gaseous ZnEtCl⁻, doublet, anion of: chloro(ethyl)zinc / ωB97X-D3(BJ) / Zn(center)–C(ligand) distance 2.045 Å / d(Zn–Cl) 2.320 Å / angle C-Zn-Cl 115 °
gaseous ZnMe(NMe2) / PBE0-D3(BJ) / interatomic distance between the central zinc atom and the carbon atom of the ligand 1.910 Å / interatomic distance between the central zinc atom and the nitrogen atom of the ligand 1.806 Å / intrinsic atomic orbital charge on the central Zn 1.25 e / QTAIM charge on the central Zn 0.92 e